Calculated properties

| crystal | case | theory | remark | shift of the vacuum level from the unmodified surface, relative to the potential deep in the slab [eV] |
|---|---|---|---|---|
| amorphous HfO2 with 6.7 OH per nm², after adsorbing 5.0 HCl per nm² | 1.20 nm² cell | rev-vdW-DF2//r2SCAN+rVV10 | a rebuilt layer, which a real surface needn't reach; one patch of a glass that a learned potential made | 1.38 |
| F/Si(100), coverage 10.2 F nm⁻², adsorbed on the clean p(2×2) buckled-dimer reconstruction | 1.18 nm^2 surface supercell | r2SCAN+rVV10 | a rebuilt layer, which a real surface needn't reach; this method missed its lab check on level shifts | 1.25 |